First-principles data

hexagonal diamond Si [P63/mmc], -0.75% biaxial strain in the (0001) plane
functional: r²SCAN
softest optical mode frequency at q = 0 (negative if unstable): 109.2 1/cm

CSi<sub>7</sub> [R3, no. 146], -0.8% biaxial strain in the (0001) plane
functional: PET-MAD-S 1.6 (machine-learned potential)
volume: 15.7 Å3/atom